Formula; Space group; Functional; Formation energy [eV/atom]
MgSb2Po2I4; P3m1; HSE06+D3; -0.52